Simulation summary

With r²SCAN, we obtain for Mg3BaC4N8 (R-3m, No. 166) (remark: doubtful: the cell and its end members may not have kept one structure) a mixing enthalpy with respect to R-3m MgCN2 and R-3m BaCN2 of 116.6 meV/atom.